PET-MAD-S 1.6 (machine-learned potential) run on Ca4ClF7 in Pm (remark: doubtful: the cell and its end members may not have kept one structure) finished: energy of mixing from CaF2 and CaCl2 in the Pnma structure = 66.60 meV/atom
DFT (LDA) run on Ca4Cl5F3 in Pm (remark: doubtful: it includes the strain energy of another functional's geometry) finished: energy of mixing from CaF2 and CaCl2 in the Pnma structure = 39.28 meV/atom